DFT results

r2SCAN+rVV10 predicts that the etch step (*Si)2(*SiH)SiH + H2O2(g) → (*Si)2SiH(OH) + *SiH(OH) (H2O2 breaking the Si-Si dimer bond; biaxially strained by +2%) on Si(100)-(2×1):H with one H per dimer atom (lateral cell size: 1.23 nm²) (remark: not checked against measurements) has a relative energy of the product (separated reactants = 0) of -5.34 eV.

ωB97M-V//ωB97X-D3(BJ) gives gaseous GaClI (name: chloroiodogallium) a change in cation energy upon geometry optimization from the neutral structure of -1.04 eV and an E(anion, optimized) − E(anion, neutral geometry) of -0.71 eV.

r2SCAN gives a Zn atom (bonded to 5 O; to 4 O without the defect; 3.99 Å from the defect) at interstitial H (charge -1; as H on metal; nearest metals Zn at 1.6 Å, In at 1.8 Å, Zn at 3.0 Å, Ga at 3.2 Å and In at 3.3 Å) in amorphous InGaZnO4 (cooled at 270 K/ps) (remark: such values missed their lab check; a learned potential made the glass; usually not the lowest form at this charge; includes a lasting rearrangement of the glass) a C_Q(⁶⁷Zn) of 19.1 MHz and a quadrupolar asymmetry parameter η$_Q$ of 0.36.

r2SCAN-D4//ωB97X-D3(BJ) gives the gas-phase ion-pair formation e⁻ + PbOF2 → PbF2⁺ + O⁻ + e⁻ (remark: not checked against measurements) a thermochemical threshold E$_{th}$(0 K) of 10.42 eV.